Simulation summary

We ran r²SCAN with semicore states on a Zn atom (bonded to 4 O at 1.92 to 2.03 Å) in amorphous InGaZnO4 with a low mass density of 5.24 g cm⁻³ (defect-free, quenched sample 3) (remark: such values missed their lab check; a learned potential made the glass; the sign means little, as η is near 1) and found that its ⁶⁷Zn NQCC (C_Q) is -22.8 MHz.
We ran rev-vdW-DF2//r²SCAN+rVV10 on RuO4 adsorbed on a full inhibitor layer of benzotriazole (bound by benzotriazole + OH* → C6H4N3* + H2O; 2.1 per nm²), less one molecule per cell, on a-SiO2 slab with 4.1 surface OH per nm² (1.45 nm² cell) (remark: not checked against measurements; one patch of a glass that a learned potential made; the reference layer relaxed to a lower form; the slab has a lower form) and found that its energy change on adsorption of the intact molecule (negative if bound) is -0.39 eV.